First-principles data

Within r2SCAN, CuIrRhBa (space group R3m, no. 160) is found to have a modulus of rigidity (G) of 33.3 GPa, a Young's modulus (Y) of 88.6 GPa, a Poisson's ratio of 0.33, a mass density of 9.08 g/cm3, an inverse volume compressibility of 80.6 GPa and an A$_U$ of 9.1.